Calculated properties

ordered inverse spinel TiZn<sub>2</sub>O<sub>4</sub>, zinc-site cobalt (Co<sub>Zn</sub>) (6-fold site), 1 out of 8
functional: r²SCAN+rVV10
calculated maximum bandgap in the neighbourhood of the Fermi energy: 1.386 eV
calculated highest occupied to lowest unoccupied eigenvalue gap: 1.386 eV
measured: undoped TiZn2O4 (cubic inverse spinel, Fd-3m): optical gap = 3.56 eV (direct Tauc plot, phase assigned within multiphase powder, diffuse reflectance Tauc plot)

orthorhombic GaIn<sub>3</sub>N<sub>2</sub>As<sub>2</sub> [Amm2], neutral vacancy on the arsenic sublattice (V<sub>As</sub>), 32 atoms per supercell
functional: EV93
D(E) averaged from about 0.4 eV below to about 0.4 eV above E<sub>F</sub>: 0.198 states/eV per atom